Calculated properties

crystal  space group  functional  remark  energy difference ΔE with respect to the Cccm phase [meV per atom]
Ta  Fd-3m, no. 227  optB88-vdW  doubtful: it includes the strain energy of another functional's geometry  29.85